TaMo3 (Fm-3m)
functional: PET-OMAD-S (machine-learned potential)
energy of mixing from Mo and Ta in the Im-3m structure: -103.5 meV/atom